Computed values

K₂Zr₂S₅ (potassium zirconium sulfide) (#12); the learned potential PET-MAD, at its own relaxed structure and not DFT's; formation energy from a machine learning potential at its own optimized geometries: -1.749 eV/atom; formation energy with respect to competing phases, with relaxations and energies from the same ML interatomic potential: 21 meV atom⁻¹